When AlSb (F-43m) with O on 3.12% of the Sb sites (5.4×10²⁰ cm⁻³) (periodic array of neutral dopants, at the undoped r2SCAN+rVV10 lattice, site symmetry 3m, no spin-orbit coupling) is calculated with LAK on r2SCAN geometries (remark: not checked against measurements), the ΔE on doping, lowest split VBM level (majority spin) is -0.121 eV, the spectral weight of the lowest component of the split valence band maximum in the majority-spin channel is 16 %, the energy of the second-lowest majority-spin VBM-derived level relative to the undoped VBM is -0.043 eV, the VBM spectral weight in the second lowest of its split levels (majority spin) is 58 %, the shift on doping of the third-lowest level into which the valence band edge splits, majority spin is 0.114 eV and the share of spectral weight in the third-lowest sublevel of the split VBM, majority spin is 14 %.
We ran LAK on r2SCAN+rVV10 geometries on 2H-MoS2 (space group P63/mmc) with Ru replacing 4.17% of the Mo atoms (7.7×10²⁰ cm⁻³) (bulk layered material, dopants in the neutral charge state, periodically repeated, pristine-host r2SCAN+rVV10 cell, C2v (mm2) point symmetry at the dopant site, without SOC) (remark: not checked against measurements; another form is close in energy, and other methods may prefer it; the valence band edge is ill-defined) and found that its energy shift upon doping of the lowest component of the split valence band maximum is -0.120 eV, its VBM spectral weight (lowest split component) is 70 %, its doping shift ΔEv of the second-lowest-energy component of the split VB edge is 0.142 eV and its spectral weight of the second-lowest sublevel of the split valence band edge is 25 %.
We ran LAK on r2SCAN geometries on 3C-SiC (F-43m) with Tl on 3.12% of the Si sites (1.5×10²¹ cm⁻³) (periodic array of neutral dopants, at the undoped r2SCAN lattice, no spin-orbit coupling) (remark: not checked against measurements; its carriers are neither clearly free nor bound; the valence band edge is ill-defined) and found that its shift due to doping of the lowest-energy minority-spin level arising from the splitting of the valence band maximum (VBM) is -0.321 eV, its minority-spin spectral weight of the lowest level of the split valence band edge is 52 %, its doping-induced shift of the second-lowest level of the split valence band edge (minority spin) is 0.445 eV and its spectral weight of the second-lowest-energy component of the split valence band maximum in the minority-spin channel is 43 %.
When MgZnO2 (Pmc21) with Ta on 6.25% of the Mg sites (1.3×10²¹ cm⁻³) (ordered alloy, periodic array of neutral dopants, at the undoped r2SCAN lattice, site symmetry 1, no spin-orbit coupling) is calculated with LAK on r2SCAN geometries (remark: not checked against measurements; another form is close in energy, and other methods may prefer it), the energy shift upon doping of the lowest component of the split valence band maximum is -0.197 eV, the VBM spectral weight (lowest split component) is 18 %, the doping shift ΔEv of the second-lowest-energy component of the split VB edge is 0.022 eV and the spectral weight of the second-lowest sublevel of the split valence band edge is 56 %.
We ran LAK on r2SCAN geometries on GaN (hexagonal, P63mc) with 2.78% Bi occupancy on the N site (1.2×10²¹ cm⁻³) (neutral dopants arranged periodically, fixed undoped r2SCAN cell, without spin-orbit interaction) (remark: not checked against measurements) and found that its energy shift upon doping of the lowest component of the split valence band maximum is -0.144 eV, its VBM spectral weight (lowest split component) is 79 %, its doping shift ΔEv of the second-lowest-energy component of the split VB edge is 1.487 eV and its spectral weight of the second-lowest sublevel of the split valence band edge is 13 %.
When zinc-blende SiC (3C, F-43m) with 6.25% Mg substitution on the Si sublattice (3.0×10²¹ dopants/cm³) (neutral dopants arranged periodically, fixed undoped r2SCAN cell, without spin-orbit interaction) is calculated with TASK on r2SCAN geometries (remark: not checked against measurements; its carriers are neither clearly free nor bound; the valence band edge is ill-defined), the shift due to doping of the lowest-energy minority-spin level arising from the splitting of the valence band maximum (VBM) is -0.385 eV, the minority-spin spectral weight of the lowest level of the split valence band edge is 45 %, the doping-induced shift of the second-lowest level of the split valence band edge (minority spin) is 0.687 eV and the spectral weight of the second-lowest-energy component of the split valence band maximum in the minority-spin channel is 51 %.
We ran HSE06 on r2SCAN geometries on Se-site-doped ZnSe (F-43m) with 6.9×10²⁰ P atoms per cm³ (3.12% of that sublattice) (neutral dopants arranged periodically, fixed undoped r2SCAN cell, without spin-orbit interaction) (remark: not checked against measurements) and found that its energy shift upon doping of the lowest component of the split valence band maximum is -0.481 eV, its VBM spectral weight (lowest split component) is 9 %, its doping shift ΔEv of the second-lowest-energy component of the split VB edge is 0.154 eV and its spectral weight of the second-lowest sublevel of the split valence band edge is 89 %.
We ran HSE06 on r2SCAN geometries on InGaZnO4 (space group R3m) doped with 1.4×10²¹ cm⁻³ Ce on 11.1% of the Zn sites (crystal with separate Ga and Zn layers, neutral dopants in a periodic supercell, undoped r2SCAN lattice parameters, without SOC) (remark: not checked against measurements) and found that its ΔE on doping, lowest split VBM level (majority spin) is -0.621 eV, its spectral weight of the lowest component of the split valence band maximum in the majority-spin channel is 9 %, its energy of the second-lowest majority-spin VBM-derived level relative to the undoped VBM is -0.174 eV and its VBM spectral weight in the second lowest of its split levels (majority spin) is 72 %.
We ran LAK on r2SCAN geometries on Ge (Fd-3m) with Mg on 0.781% of the Ge sites (3.4×10²⁰ cm⁻³) (periodic array of neutral dopants, at the undoped r2SCAN lattice, no spin-orbit coupling, conduction band edge taken at L) (remark: not checked against measurements) and found that its energy shift upon doping of the lowest component of the split valence band maximum is -0.388 eV, its VBM spectral weight (lowest split component) is 18 %, its doping shift ΔEv of the second-lowest-energy component of the split VB edge is 0.154 eV and its spectral weight of the second-lowest sublevel of the split valence band edge is 80 %.
When MgZnO2 (Pmc21) with Ce on 3.12% of the Mg sites (6.6×10²⁰ cm⁻³) (ordered alloy, periodic array of neutral dopants, at the undoped r2SCAN lattice, no spin-orbit coupling) is calculated with r2SCAN (remark: not checked against measurements), the ΔE on doping, lowest split VBM level (majority spin) is -0.041 eV, the spectral weight of the lowest component of the split valence band maximum in the majority-spin channel is 29 %, the energy of the second-lowest majority-spin VBM-derived level relative to the undoped VBM is 0.005 eV and the VBM spectral weight in the second lowest of its split levels (majority spin) is 61 %.
We ran LAK on r2SCAN geometries on MgZnO2 in space group Pmc2₁ with 3.12% Nb substitution on the Mg sublattice, 6.6×10²⁰ cm⁻³ (ordered alloy, neutral dopants in a periodic supercell, undoped r2SCAN lattice parameters, without SOC) (remark: not checked against measurements) and found that its ΔE on doping, lowest split VBM level (majority spin) is -0.046 eV, its spectral weight of the lowest component of the split valence band maximum in the majority-spin channel is 29 %, its energy of the second-lowest majority-spin VBM-derived level relative to the undoped VBM is 0.012 eV and its VBM spectral weight in the second lowest of its split levels (majority spin) is 60 %.
When zinc-blende SiC (3C, F-43m) with 3.12% Mg substitution on the Si sublattice (1.5×10²¹ dopants/cm³) (neutral dopants arranged periodically, fixed undoped r2SCAN cell, without spin-orbit interaction) is calculated with TASK on r2SCAN geometries (remark: not checked against measurements; its carriers are neither clearly free nor bound; the valence band edge is ill-defined), the shift due to doping of the lowest-energy minority-spin level arising from the splitting of the valence band maximum (VBM) is -0.236 eV, the minority-spin spectral weight of the lowest level of the split valence band edge is 58 %, the doping-induced shift of the second-lowest level of the split valence band edge (minority spin) is 0.578 eV and the spectral weight of the second-lowest-energy component of the split valence band maximum in the minority-spin channel is 40 %.
When Fd-3m Si_(1−x)Cd_x with x = 0.781% (3.9×10²⁰ substitutional Cd atoms per cm³) (neutral dopants arranged periodically, fixed undoped r2SCAN cell, without spin-orbit interaction) is calculated with r2SCAN (remark: not checked against measurements; its carriers are neither clearly free nor bound; the valence band edge is ill-defined), the ΔE on doping, lowest split VBM level (majority spin) is -0.263 eV, the spectral weight of the lowest component of the split valence band maximum in the majority-spin channel is 39 %, the energy of the second-lowest majority-spin VBM-derived level relative to the undoped VBM is 0.240 eV and the VBM spectral weight in the second lowest of its split levels (majority spin) is 59 %.
We ran r2SCAN on Si-site-doped SiGe (F-43m) with 7.3×10²⁰ Zn atoms per cm³ (3.12% of that sublattice) (ordered alloy, neutral dopants in a periodic supercell, undoped r2SCAN lattice parameters, without SOC) (remark: not checked against measurements) and found that its energy shift upon doping of the lowest component of the split valence band maximum is -0.644 eV, its VBM spectral weight (lowest split component) is 15 %, its doping shift ΔEv of the second-lowest-energy component of the split VB edge is 0.258 eV and its spectral weight of the second-lowest sublevel of the split valence band edge is 83 %.
We ran HSE06 on r2SCAN geometries on hexagonal SiC (4H, P6₃mc) containing 7.6×10²⁰ In atoms/cm³ in place of 1.56% of the Si atoms (periodically repeated neutral dopants, h site coordinated by 4 C, r2SCAN lattice constants of the pristine host, site symmetry 3m, no SOC) (remark: not checked against measurements; another form is close in energy, and other methods may prefer it; its carriers are neither clearly free nor bound; the valence band edge is ill-defined) and found that its shift due to doping of the lowest-energy minority-spin level arising from the splitting of the valence band maximum (VBM) is -0.157 eV, its minority-spin spectral weight of the lowest level of the split valence band edge is 56 %, its doping-induced shift of the second-lowest level of the split valence band edge (minority spin) is 0.385 eV and its spectral weight of the second-lowest-energy component of the split valence band maximum in the minority-spin channel is 41 %.
When heavily Tl-doped diamond (Fd-3m, doping concentration 2.8 × 10²¹ cm⁻³, 1.56% of C lattice sites) (neutral dopants arranged periodically, fixed undoped r2SCAN cell, without spin-orbit interaction) is calculated with LAK on r2SCAN geometries (remark: not checked against measurements; the valence band edge is ill-defined), the ΔE on doping, lowest split VBM level (majority spin) is -0.691 eV, the spectral weight of the lowest component of the split valence band maximum in the majority-spin channel is 63 %, the energy of the second-lowest majority-spin VBM-derived level relative to the undoped VBM is 1.304 eV and the VBM spectral weight in the second lowest of its split levels (majority spin) is 30 %.